DFT results

Tetrakis(ethylmethylamido)hafnium adsorbed on a full inhibitor layer of butylphosphonic acid (bound by BuPO3H2 → PC4H10O3* + ½ H2; 5.7 per nm²) on bare Ru(0001) (1.57 nm² cell) was studied in r2SCAN+rVV10 (remark: the reference layer relaxed to a lower form), where its minimum distance between hydrogen atoms of the molecule and hydrogen atoms of the inhibitors equals 2.18 Å, its vertical distance of the precursor's Hf above the undisturbed layer's highest heavy atom equals 3.1 Å and its Q_Bader(adsorbate) equals 0.01 e.